Simulation summary

C dangling bond (backed by three Si, a C adatom over a second-layer C) with added F near the interface of nitrided SiO2 on the polar faces of 4H-SiC, 0.4 Å into the amorphous SiO2 from interface 1, the Si face, (0001), of 4H-SiC against nitrided SiO2 by HSE06 hybrid DFT (remark: one site in one model) -> total spin moment in charge state 0 0.00 Bohr magnetons, closest-neighbor bond length of the F atom, to C, charge state 0 1.345 Å, IAO charge on the fluorine atom (q = 0) -0.26 e